DFT results

DFT-r2SCAN gives amorphous Al2O3 with a crystalline MoTa overlayer, with 7 interfacial O atoms per nm² (remark: a learned potential made the glass; this method failed its lab check) an effective work function of 4.650 eV.
DFT-r2SCAN gives amorphous Al2O3 with a crystalline W3Tl overlayer, with 4.5 interfacial O atoms per nm² (remark: a learned potential made the glass; this method failed its lab check) an effective work function of 4.615 eV.
DFT-r2SCAN gives amorphous HfO2 with an In3La overlayer (remark: a learned potential made the glass; this method failed a lab check: effective work function on HfO₂) an effective work function of 3.425 eV.
DFT-r2SCAN gives amorphous HfO2 with a CoGa overlayer (remark: a learned potential made the glass; this method failed a lab check: effective work function on HfO₂) an effective work function of 3.884 eV.